{"formula": "ruthenium monoaluminide", "sg": "Pm-3m, no. 221", "case": "anti-site disordering, LRO parameter η = 0.91 (η = 1 perfectly ordered, η = 0 random), spins initialized parallel", "xc": "r2SCAN on PBEsol geometries", "remark": "this functional tends to overestimate metals' moments", "site-averaged absolute magnetic moment [μ_B]": 0.05, "maximum absolute atomic magnetic moment [μ_B]": 1.54}
{"formula": "amorphous solid Co35W65", "case": "melt-quench structure, spins initialised parallel", "xc": "r2SCAN on PBEsol geometries", "remark": "not fully relaxed; this functional tends to overestimate metals' moments; a learned potential made the glass", "mean on-site moment magnitude [μ_B]": 0.30, "largest local magnetic moment magnitude [μ_B]": 1.54}
{"formula": "nickel monoaluminide", "sg": "Pm-3m, no. 221", "case": "random distribution of V on the Al sublattice, 24% Al-site defects, equivalent to 11.8 in every 100 lattice sites, spins initialized ferromagnetically", "xc": "r2SCAN on PBEsol geometries", "remark": "this functional tends to overestimate metals' moments", "site-averaged absolute magnetic moment [μ_B]": 0.16, "maximum absolute atomic magnetic moment [μ_B]": 1.51}
{"formula": "amorphous Ni48Al12N40", "case": "melt-quenched, begun with parallel moments", "xc": "DFT-PBEsol", "remark": "some light atoms bonded to each other; partly a metal with trapped N2 molecules; its elements have begun to separate, so it may depend on the cell's size; not fully relaxed; a learned potential made the glass", "mean on-site moment magnitude [μ_B]": 0.00, "largest local magnetic moment magnitude [μ_B]": 0.08}
{"formula": "MoSi2", "sg": "I4/mmm", "case": "antisite disorder, long-range order parameter 0.76, where 1 is ordered and 0 random, begun with parallel moments", "xc": "DFT-PBEsol", "remark": "relaxed without spin", "site-averaged absolute magnetic moment [μ_B]": 0.00, "maximum absolute atomic magnetic moment [μ_B]": 0.00}